Calculations on SbSe$_{3}$Y [Pnma, No. 62] with r2SCAN+D4 yield a volume of 26.1 Å³ per atom.

With HSE06, we obtain for Mg$_{4}$N$_{4}$Ti [P$\bar{1}$, No. 2] a volume of 11.8 Å³ per atom.

With HSE06, we obtain for CuInMg$_{2}$S$_{4}$ [Pmn2$_{1}$, No. 31] a volume of 22.2 Å³ per atom.

Calculations on AlCuHg$_{2}$Te$_{4}$ [I$\bar{4}$2m, No. 121] with r2SCAN yield a volume of 31.1 Å³ per atom.